Calculated properties

- Na2CdSiSeS3 (Cm, #8): r2SCAN+D3(BJ) (remark: doubtful: it includes the strain energy of another functional's geometry) mixing energy relative to Na2CdSiSe4 and Na2CdSiS4 in the I-42m structure 2.578 meV atom⁻¹